DFT results

Within transition-state theory on ωB97M(2)//PBE0-D3(BJ), the gas-phase reaction InEt2(hmds) + NH3 → InEt2(NH2) + SiMe3(NHSiMe3) (hmds: bis(trimethylsilyl)amido) (remark: not checked against measurements; the saddle lies below the separated products; the barrier from the reactants' complex may be much higher) is found to have a log10 of the rate per molecule in s⁻¹ under 100 Pa of the co-reactant (200 °C) of 0.8, a log10 of the rate per molecule in s⁻¹ under 100 Pa of the co-reactant (300 °C) of 1.0 and a log10 of the rate per molecule in s⁻¹ under 100 Pa of the co-reactant (400 °C) of 1.2. Within HSE06 on r²SCAN geometries, an In atom (neighbours O at 2.15, 2.15, 2.15 and 2.31 Å; H at 2.19 Å; nearest metal Ga at 2.89 Å; 1.83 Å from the defect) at an O vacancy holding one H (charge 0; as H on metal; the missing O was bonded to 1 In, 2 Ga and 1 Zn; nearest metals In at 1.8 Å, Ga at 2.0 Å, Zn at 2.2 Å, Ga at 2.5 Å and Ga at 3.5 Å) in amorphous In-Ga-Zn oxide (In:Ga:Zn = 3:2:1) (remark: a learned potential made the glass; it may ionize in a larger cell; this form is never the stable one in HSE06) is found to have a net s spin on the atom (in its PAW sphere) of 0.050 electrons, a net p spin on the atom (in its PAW sphere) of 0.033 electrons and a net d spin on the atom (in its PAW sphere) of 0.011 electrons.